DFT results

Task: estimate the AK13 result for BaGa₂O₄ in Ama2, no. 40.
Answer: hole conductivity effective mass (directional harmonic mean) 1.799 m_0

Task: estimate the DFT-PBEsol result for K₂TlAsCl₆ in R3, no. 146 (remark: without LO-TO splitting).
Answer: highest phonon wavenumber at q = 0 (without LO–TO splitting) 255 1/cm

Q: What does mBEEF give for Sr2TaNbF14 in Pm (+0.75% biaxial strain in the (001) plane)?
A: The computed E_gap is 5.4 eV.

Q: What does evGW0@r2SCAN give for Y2C3N6 in C2/m?
A: The computed E_gap is 4.3 eV.

Q: What does DFT-HSE06 give for GaNbF₆ in Fm3̄m, no. 225?
A: The computed E_gap is 4.7 eV.

Q: What does DFT-HSE06 give for Co₂PtNiAlSi in I2₁2₁2₁, no. 24 ((100) plane strained biaxially by -0.5%)?
A: The computed E_gap is 0.0 eV.

Q: What does DFT-HSE06 give for MgCd₂HgSeTe₃ in Cm, no. 8?
A: The lowest zone-centre optic mode frequency (negative when imaginary) is 27.50 1/cm.

Q: What does DFT-PBEsol give for Hg4SSe2Te in P-4m2?
A: The Voigt–Reuss–Hill shear modulus is 14.15 GPa, the E_VRH is 38.83 GPa, the stiffness matrix element C11 is 76.28 GPa, the stiffness matrix element C12 is 31.79 GPa, the stiffness matrix element C13 is 45.02 GPa and the stiffness matrix element C33 is 58.94 GPa.